First-principles data

- MoWB [P4/mbm]: PBEsol+SOC D(E) averaged from about 0.4 eV below to about 0.4 eV above EF 0.579 states/eV per atom
- Li2Ti3NbO8 [P4_332]: GGA-PBEsol D(E) averaged from about 0.4 eV below to about 0.4 eV above EF 0.414 states/eV per atom, Voigt–Reuss–Hill shear modulus 60.32 GPa, E_Hill 157.3 GPa, second-order elastic constant C11 194.7 GPa, second-order elastic constant C12 103.5 GPa, second-order elastic constant C44 72.74 GPa
- Cr2NbVO8 [P2/m]: GGA-PBEsol D(E) averaged from about 0.4 eV below to about 0.4 eV above EF 0.328 states/eV per atom, spin polarisation near the Fermi level 91.37 %, largest atomic spin magnetic moment 2.415 μ_B
- MoTe2 [P21/m], at 1 GPa: LDA D(E) averaged from about 0.4 eV below to about 0.4 eV above EF 0.393 states/eV per atom